Crystal & Space group & System & Functional & In-S bond length (most elongated bond of this type) under a tensile strain of 12.5% [Å] & In-S bond length (most elongated bond of this type) under a tensile strain of 13.8% [Å] & In-S bond length (most elongated bond of this type) under a tensile strain of 14.4% [Å] & In-S bond length (most elongated bond of this type) under a tensile strain of 14.7% [Å] & In-S bond length (most elongated bond of this type) under a tensile strain of 15% [Å] \\
\hline
InP & F-43m, cubic & ordered alloy with S substituting for 1 of 8 P atoms, neutral In8P7S supercell, space group F-43m, uniaxial tension along [111], all other stress components relaxed & r2SCAN & 2.994 & 3.212 & 3.314 & 3.417 & 3.710 \\